DFT results

## chalcopyrite MgSiAs2
DFT-r2SCAN results
orientationally averaged effective hole mass (harmonic average): 0.266 m_e

## ZrTaC2 (space group R-3m), 1 + 1 superlattice
DFT-PBEsol results
bulk modulus B0: 289 GPa